DFT results

- germanium(II) selenide, neutral Ge vacancy (V_{Ge}) in a sheet, cell size N_atoms = 36: GGA-PBE workfunction 4.87 eV
- WCrAl10 [P312], substitutional Zn on the Al site (Zn_{Al}) (site 2 of 5), site fraction 1/30: GGA-PBE substitution energy E_sub 0.58 eV
- GaInO3 [R-3], (0001) surface, 9.4 Å film: PBE0@PBE calculated energy gap 4.21 eV [measured: bulk GaInO3 (β-Ga2O3 type, C2/m): band gap 3.3 eV (approximate)]
- K2TlLi3I3Br3 [Cm]: GGA-PBEsol calculated energy gap 3.30 eV
- manganese monosulfide [I-4m2], neutral interstitial C (C_{i}), +2% biaxial strain in the (001) plane, 32-atom supercell: GGA-PBE greatest distance moved by any host atom 0.658 angstrom
- In3P2Sb [P3m1], neutral P interstitial, under +2% of biaxial strain in the (0001) plane ({111} on the underlying cubic axes), 24-atom cell: PBE+D4 calculated gap between the highest occupied and lowest unoccupied levels 0.000 eV
- WNb2MoO10 [P-4m2]: HSE calculated energy gap 0.00 eV
- GaAl2As3 [Imm2], (100)-oriented surface, film 6.1 angstroms in thickness: HSE06@PBE conduction band minimum below the vacuum level 4.70 eV
- Pt4S3Se3Te2 [Pm], neutral Se vacancy (V_{Se}) (site 2 of 3), 24-site supercell, all Δμ = 0 relative to the elemental phases: vdW-DF-cx (remark: doubtful: it includes the strain energy of another functional's geometry) formation energy E_f 1.89 eV
- Be2Cd3S4Te [I-4m2], (100)-oriented surface, film 7.7 angstroms in thickness: r2SCAN+D3(BJ) (remark: doubtful: it includes the strain energy of another functional's geometry) γ_surf 0.44 J/m^2
- Y2TaNbO8 [P2]: SCAN (remark: doubtful: it includes the strain energy of another functional's geometry) ΔH_f -3.53 eV/atom
- theta-CuGa2 [P4/mmm], (001) surface, 5.8 Å film: rSCAN density of states within about 0.2 eV of the Fermi energy 0.474 states/eV per atom
- Ti2HgSn [Pmmm]: LDA ΔH_f -0.27 eV/atom
- ordered Sn0.25Si0.75 [Fmm2], (010)-oriented surface, H-terminated 19.3 Å slab: HSE06@PBE conduction band minimum below the vacuum level 3.68 eV
- Ti2HfCN2 [Imm2], Pb substituting for Ti (site 2 of 2), 1 in 10: PET-MAD-S 1.6 (machine-learned potential) substitution energy E_sub 7.78 eV
- Rb2Pb2Sn2O7 [P-3]: MACE-MPA-0 (machine-learned potential) bulk modulus B_0 30 GPa
- diamond-cubic germanium, (001)-oriented surface, H-terminated 8.5 Å slab: r2SCAN+D3(BJ) conduction band minimum below the vacuum level 3.34 eV
- TiNiSi2 [Pmmm]: GGA-PBEsol lattice parameter a 3.500 angstrom, lattice parameter b 3.752 angstrom, unit-cell parameter c 3.785 angstrom
- Sr2VReO6 [Fm-3m]: r²SCAN (remark: doubtful) density of states within about 0.4 eV of the Fermi energy 0.457 states/eV per atom, spin polarization ratio near the Fermi energy -5.52 %, maximum local spin moment 1.071 μB
- B20 cobalt monogermanide [P2_13], (001)-oriented surface, film 4.6 angstroms in thickness: LDA (remark: doubtful: it includes the strain energy of another functional's geometry) γ_surf 1.66 J/m^2
- ordered Ge0.5Si0.5O2 [Cmmm], (010)-oriented surface, film 12.4 angstroms in thickness: PBE0@PBE ionization potential 9.58 eV
- ordered FeTe1.5Se0.5 [Pm]: r²SCAN mixing energy relative to FeTe2 and FeSe2 in the Pnnm structure 31.49 meV/atom
- hexagonal diamond Sn [P63/mmc], (0001) surface, 7.6 Å film, hydrogen-capped: GGA-PBEsol surface formation energy with respect to the bulk and H2 molecules 0.379 J/m^2
- In6Se5S [Cm]: MACE-MPA-0+D3(BJ) (machine-learned potential) (remark: without LO-TO splitting) ω_max(Γ) 273 cm^-1